| Compound | Symmetry | Theory | Result |
|---|---|---|---|
| Ba2Nb2O5N | P4/mmm, #123 | DFT (PBEsol) | bulk modulus B0 189 GPa |
| PdSiTe | P2_13, #198 | DFT (r2SCAN) | volume 20.1 Å³/atom |
| LiLaCo2O5 | P21/m | DFT (r2SCAN) | total magnetic moment per atom 0.00 μB/atom |
| (11-21) FeCoP surface | P-62m, #189 | DFT (r2SCAN) | surface energy 1.64 J/m² |